According to DFT (PBEsol), a (110)-oriented film of WIr2Ga (thickness ~10 Å, Al replacing the outermost Ga atoms) has a D(E) averaged from about 0.2 eV below to about 0.2 eV above E_F of 0.644 states/eV per atom.

At the DFT (r2SCAN) level, the (10-10) surface of SrNiSi2 (R-3m) (4.5 Å film) (remark: doubtful) shows a D(E) averaged from about 0.2 eV below to about 0.2 eV above E_F of 0.487 states/eV per atom.

According to HISS, the (010) face of Sc6Au5Ga (Cmmm) (slab thickness = 14.3 Å) (remark: doubtful) has a D(E) averaged from about 0.2 eV below to about 0.2 eV above E_F of 0.376 states/eV per atom.

At the HSEsol level, MgZn2Al2 (I4/mmm) shows a D(E) averaged from about 0.2 eV below to about 0.2 eV above E_F of 0.226 states/eV per atom.